Computed values

At the PBE+U level, Ba$_{2}$CrO$_{6}$V (space group Fm$\bar{3}$m, #225) shows a formation energy of -2.8 eV atom⁻¹. At the WC level, In2GaAlO6 (space group Cm) (remark: doubtful: it includes the strain energy of another functional's geometry) shows a formation energy of -1.9 eV atom⁻¹. According to DFT-r2SCAN, ClMg$_{2}$P (space group P$\bar{6}$m2, #187) has a formation energy of -1.1 eV atom⁻¹. According to DFT-PBE, C$_{2}$Ge$_{2}$HfSi$_{3}$ (space group Pm, #6) has a formation energy of 0.0 eV atom⁻¹. According to DFT-PBE, BaPd2As2 (space group P4/mmm) has a formation energy of -0.8 eV atom⁻¹. At the DFT-PBEsol level, Al$_{3}$BN$_{4}$ (space group Pm, #6) shows a formation energy of -1.3 eV atom⁻¹. At the DFT-PBE level, Al$_{5}$Co$_{3}$ (space group Pm, #6) (remark: doubtful: it includes the strain energy of another functional's geometry) shows a formation energy of -0.3 eV atom⁻¹. According to DFT-r2SCAN, Pt4SiGe5 (space group Imm2) has a formation energy of 0.0 eV atom⁻¹.